Computed values

Calculations on thermal ALD of RhSi on Si-terminated MnP-type RhSi(011) (axes b < a < c) from Rh(acac)3, then SiCl4, then H2 (doses: 10 Pa for 2 s then 100 Pa for 10 s then 100 Pa for 10 s, with 5 s purges, acac: acetylacetonate) with a mean-field microkinetic model on RPBE//rev-vdW-DF2 (worse than guessing on published processes) (remark: this model missed its lab check; growth from the precursor alone may be false; the model has no sink for the precursor's carbon, so any that stays limits growth; no growth of RhSi; that may be false, as this functional puts deposition too far uphill) yield a net Rh growth per cycle (400 °C) of 0.00 atoms/nm² and a net Si growth per cycle (400 °C) of 0.00 atoms/nm².
Calculations on thermal Rh ALD on Rh(111) using Rh(EtCp)(chd) and NH3 (doses: 10 Pa for 2 s then 100 Pa for 10 s, with 5 s purges, chd: 1,3-cyclohexadiene) with a mean-field microkinetic model on rev-vdW-DF2 (worse than guessing on published processes) (remark: this model missed its lab check; the model has no sink for the precursor's carbon, so any that stays limits growth; self-limited growth, with solid C favoured; the cycles swing, perhaps falsely, and their mean is taken) yield a net Rh growth per cycle (400 °C) of 0.33 atoms/nm².